Hg0.375Mg0.625Te/Hg0.375Mg0.625S0.4375Te0.5625 on Cd0.3125Mg0.6875S0.1875Te0.8125(001) by HSE06 with spin–orbit coupling -> electron barrier from the first layer into the second -0.280 eV, hole barrier from the first layer into the second 0.268 eV, theoretical first layer's gap 1.44 eV, theoretical second layer's gap 1.42 eV
LaOBr/In2Se3-down heterobilayer by r2SCAN+rVV10 with HSE06 band edges (remark: this method failed a lab check: barrier for holes) -> hole barrier from the lower sheet into the upper 2.42 eV
Ge1−xSnx (x = 0.125)/Si1−xGex (x = 0.34375) interface (substrate: Si0.5Ge0.5(001)) by HSE06 with spin–orbit coupling -> electron barrier from the first layer into the second -0.250 eV, hole barrier from the first layer into the second 0.872 eV, theoretical second layer's gap 0.916 eV
P312 SrGeTeO6(11-20) on Fm-3m LiF(100) by r2SCAN+rVV10 with HSE06 band edges -> valence offset (film less substrate) 1.62 eV, conduction offset (film less substrate) -4.98 eV
C2/m NbAs2(001) on P-3m1 AgScSe2(10-10) by r2SCAN+rVV10 (remark: this method failed a lab check: work of separation) -> work of separation 1.72 J/m²
BaO2 (001) [I4/mmm]/SrMg2N2 (0001) [P-3m1] heterointerface, lattice match 3 by r2SCAN+rVV10 with HSE06 band edges -> valence offset (film less substrate) -1.68 eV, conduction offset (film less substrate) -0.764 eV
Hg0.1875Cd0.8125S0.5Se0.5/ZnTe interface (substrate: ZnTe(110)) by HSE06 with spin–orbit coupling -> electron barrier from the first layer into the second 1.55 eV, hole barrier from the first layer into the second -0.811 eV, theoretical first layer's gap 1.25 eV, theoretical second layer's gap 1.99 eV
WS2 (0001) [P6_3/mmc]/RbAu (110) [Pm-3m] heterointerface by r2SCAN+rVV10 with HSE06 band edges -> valence offset (film less substrate) -1.75 eV, conduction offset (film less substrate) -0.427 eV